r²SCAN run on ErCoSn (Pnma) finished: nearest neighbours (Co–Sn) = 2.63 Å, nearest neighbours (Er–Co) = 2.92 Å